{"formula": "ordered In₀.₅Al₀.₅P", "sg": "P4̄m2", "case": "+1.5% biaxial strain in the (100) plane", "xc": "PBEsol", "remark": "doubtful", "static k value": 12.3}
{"formula": "PtZnSi₄N₄", "sg": "P4₂/mcm", "xc": "r2SCAN+rVV10", "average electron effective mass [m₀]": 1.25}